Zr3Ni6Si2 (#229) was studied in r2SCAN, where its root-mean-square Fermi velocity equals 1.84 10⁵ m/s, its plasma frequency along a equals 2.28 eV, its plasma frequency along b equals 2.28 eV and its plasma frequency along c equals 2.28 eV.
Within r2SCAN, Fe2Co (#164) is found to have a root-mean-square Fermi velocity of 6.11 10⁵ m/s, a plasma frequency along a of 6.03 eV, a plasma frequency along b of 6.03 eV and a plasma frequency along c of 6.08 eV.
Within r2SCAN, Ta2NiAl3 (#166) is found to have a root-mean-square Fermi velocity of 3.82 10⁵ m/s, a plasma frequency along a of 3.39 eV, a plasma frequency along b of 3.39 eV and a plasma frequency along c of 3.79 eV.
Within r2SCAN, L12 ScAl3 is found to have a root-mean-square Fermi velocity of 8.86 10⁵ m/s, a plasma frequency along a of 5.94 eV, a plasma frequency along b of 5.94 eV and a plasma frequency along c of 5.94 eV.